elementary step Ta(HCl)NCl$_{3}$(ad) → TaNCl$_{3}$(ad) + HCl(ad) on ε-TaN(10$\bar{1}$1) terminated by N atoms | harmonic transition-state theory on r²SCAN+rVV10//rev-vdW-DF2 (remark: the same calculation in rev-vdW-DF2 missed its lab check on barriers; a reactant or product has no intact minimum) | log10 of the forward rate constant in s⁻¹ (200 °C) 11.4 | log10 of the forward rate constant in s⁻¹ (300 °C) 11.7 | log10 of the forward rate constant in s⁻¹ (400 °C) 12.0
decomposition of adsorbed CH$_{2}$NH to adsorbed CH$_{2}$ and adsorbed NH on Co/Si-terminated CoSi$_{2}$(110) | harmonic transition-state theory on optB88-vdW//rev-vdW-DF2 (remark: the same calculation in rev-vdW-DF2 missed its lab check on barriers) | log10 of the forward rate constant in s⁻¹ (200 °C) 3.2 | log10 of the forward rate constant in s⁻¹ (300 °C) 4.9 | log10 of the forward rate constant in s⁻¹ (400 °C) 6.1 | log10 of the backward rate constant in s⁻¹ (300 °C, per site at unit coverages) -2.1 | log10 of the reaction probability per collision from the gas (300 °C) 0.0
the reaction Ru(EtCp)(dmpd)* → Ru(EtCp)* + dmpd* on Ru(0001) precovered with 3.8 NH per nm², 1.59 nm² cell, dmpd: 2,4-dimethylpentadienyl | harmonic transition-state theory on RPBE//rev-vdW-DF2 (remark: the barrier may be too high, as the path starts above the reactants' lowest state; the path may rise further; only an estimate, as no saddle converged; may be too fast, as any rise to the separated fragments isn't counted; the reactant is unbound in this method, so this means little) | log10 of the forward rate constant in s⁻¹ (200 °C) -11.3 | log10 of the forward rate constant in s⁻¹ (300 °C) -7.1 | log10 of the forward rate constant in s⁻¹ (400 °C) -4.2
dissociation of adsorbed SiH$_{3}$N(CH$_{3}$)$_{2}$ into adsorbed N(CH$_{3}$)$_{2}$ and SiH$_{3}$ on Si-terminated Mo$_{3}$Si(110) with 7.4 preadsorbed Br atoms per nm², 1.35 nm² cell | harmonic transition-state theory on optB88-vdW//rev-vdW-DF2 (remark: the same calculation in rev-vdW-DF2 missed its lab check on clean surfaces' barriers; may be too fast, as any rise to the separated fragments isn't counted) | log10 of the forward rate constant in s⁻¹ (200 °C) -29.4 | log10 of the forward rate constant in s⁻¹ (300 °C) -22.7 | log10 of the forward rate constant in s⁻¹ (400 °C) -17.9 | log10 of the reaction probability per collision from the gas (300 °C, if the layer doesn't block it) -34.3